First-principles data

gamma-TeO$_{2}$, (011) surface, terminated by Te over 2 O by DFT (r2SCAN) → surface energy 0.35 J/m²
SiSe2 (P21/c) by r²SCAN+rVV10 → calculated least direct gap 2.64 eV
C16H6O8Pb2 (C2/m), S on O's site, site 8j at 0.2 0.19 0.79 by r²SCAN+rVV10 with HSE06 band edges → zero phonon line (electron capture at charge +1) 2.89 eV, relaxation energy (electron capture at charge +1) 0.81 eV, mean phonon energy (electron capture at charge +1) 68 meV, classical barrier to nonradiative capture (electron capture at charge +1) 1.34 eV, emission peak if radiative (electron capture at charge +1) 2.08 eV, emission width at 300 K (electron capture at charge +1) 0.59 eV
HgSbAs (C2/m) by r²SCAN+rVV10 → volume 26.8 Å³ per atom
β-CuGaO$_{2}$, (010) surface, terminated by O over CuGa, from the bulk band edges by hybrid DFT (HSE06) → electron affinity 5.14 eV
MgB$_{2}$O$_{4}$ (C2/c), (110) surface, terminated by O over B by DFT (r2SCAN) → outer atoms move out from slab middle (O) -0.03 Å
SnRuTe (P2$_{1}$/c), (100) surface, terminated by Sn over Ru by DFT (r2SCAN) → outer atoms move out from slab middle (Sn) -0.15 Å
CuAuGa$_{2}$O$_{4}$ (P$\bar{6}$m2), antisite Ga on the Cu sublattice, in the growth that favours it most by r²SCAN with HSE06 band edges (remark: further charges may be stable) → formation energy with Fermi level in mid gap 3.29 eV
Sc3Ti5N8 (R-3m), (0001) surface, ending in half a plane of Ti over 4 N by DFT (r2SCAN) → work function 3.69 eV
HfZrO$_{4}$ (Pc), Al dopant on a Hf site, an ordered alloy by hybrid DFT (HSE06) (remark: the host may rearrange around Al_Hf(+1)) → net spin moment (charge +1) 2 μB
SnGeO$_{4}$ (I4$_{1}$md), Ho dopant on a Sn site by r²SCAN with HSE06 band edges (remark: further charges may be stable) → emission width at 300 K (electron capture at charge 0) 0.65 eV
RuSbTe (P2$_{1}$), (100) surface, terminated by SbTe over 2 Ru by DFT (r2SCAN) → empty surface states below conduction bottom 0.87 eV, tensile surface stress averaged over directions 0.2 N/m
SbAsTeSe2 (R3m), self-trapped electron by r²SCAN+rVV10 (remark: no self-trapped carrier was found) → trapping energy 0.00 eV
Nb$_{3}$P (I$\bar{4}$), (100) surface, terminated by Nb over P and Nb by DFT (r2SCAN) → outer atoms move out from slab middle (Nb) -0.29 Å
Mg2CdZnS4 (I-42m), N on S's site, in the growth that favours it most by r²SCAN with HSE06 band edges → formation energy with Fermi level in mid gap 2.49 eV
luzonite-type InGa$_{3}$As$_{4}$, (210) surface, terminated by As over InGa, from the bulk band edges by r²SCAN+rVV10 → electron affinity 4.06 eV
CaLa$_{2}$PtO$_{6}$ (P2$_{1}$/c), (010) surface, terminated by O over O and La, from the bulk band edges by hybrid DFT (HSE06) → electron affinity 1.72 eV
Cu$_{2}$CdSiSe$_{2}$S$_{2}$ (C2), Se vacancy by r²SCAN with HSE06 band edges → unpaired electrons (charge +2) 0.00, unpaired electrons (charge 0) 0.00, unpaired electrons (charge -1) 1
cesium tetrachloroplatinate (Cs2PtCl4) (P4/mmm), (110) surface, terminated by a half-occupied layer of Cs, with Cl beneath by r²SCAN+rVV10 → surface energy 0.29 J/m²
Mg$_{2}$ZnMoN$_{4}$ (I$\bar{4}$2m), (112) surface, terminated by N over Mg$_{2}$ZnMo and, on the other side, terminated by 3 N over Mg$_{2}$ZnMo by DFT (r2SCAN) → mean surface energy 1.59 J/m², filled surface states above valence top 0.52 eV, mean tensile surface stress averaged over directions -1.5 N/m
YBS$_{3}$O$_{12}$ (C2/c), Mg dopant on an Y site by r²SCAN with HSE06 band edges (remark: further charges may be stable) → transition level above valence band (0/-1) 2.07 eV, transition level below conduction band (0/-1) 5.49 eV
Zr$_{2}$TlC (P6$_{3}$/mmc), (0001) surface, terminated by Tl over Zr by DFT (r2SCAN) → work function 4.39 eV
MnZr(BO$_{3}$)$_{2}$ (R$\bar{3}$), (10$\bar{1}$4) surface, terminated by O over O and MnZrB$_{2}$O$_{2}$ by r²SCAN+U → moment within spheres of topmost atoms (Mn) 4.10 μB
hafnon (HfSiO$_{4}$), Ti dopant on a Hf site complexed with a B dopant on a Si site by hybrid DFT (HSE06) → binding energy (positive if they attract) (Fermi level at mid-gap) 0.21 eV, binding energy (positive if they attract) (Fermi level at the conduction band's bottom) -0.43 eV, binding energy (positive if they attract) (between neutral defects) 0.22 eV
La$_{2}$NCl$_{3}$ (Ibam), (010) surface, terminated by Cl over La by DFT (r2SCAN) → outer atoms move out from slab middle (Cl) 0.02 Å
YIr$_{3}$Ga$_{2}$ (P6/mmm), (0001) surface, terminated by 3 Ir over YGa$_{2}$ by DFT (r2SCAN) → work function 5.28 eV
SrAl$_{2}$S$_{4}$ (Fddd), Cl dopant on a S site, site 32h at 0.0 0.25 0.67 by r²SCAN with HSE06 band edges → unpaired electrons (charge +1) 0.00, unpaired electrons (charge -1) 0.00, unpaired electrons (charge -2) 1
Sc5Ge1.5Si1.5 (P63/mcm), random alloy by DFT (r2SCAN) → formation energy -0.86 eV per atom
Ba2Zr6O13 (C2/m), (100) surface, ending in half a plane of O over Ba by DFT (r2SCAN) → tensile surface stress averaged over directions 1.4 N/m
Ti2O(PO4)2 (P-1), Cl on O's site, site 2i at 0.13 0.78 0.98 by r²SCAN with HSE06 band edges (remark: further charges may be stable) → unpaired electrons (charge +1) 0.00, unpaired electrons (charge 0) 1
monoclinic HfO$_{2}$, In dopant on a Hf site complexed with a C dopant on an O site by DFT (r2SCAN) → transition level above valence band (0/-3) 2.49 eV
Y$_{5}$Mg$_{4}$Al (P4/mmm), (101) surface, terminated by YMg over YMg and YAl by DFT (r2SCAN) → outer atoms move out from slab middle (Mg) 0.17 Å, outer atoms move out from slab middle (Y) -0.30 Å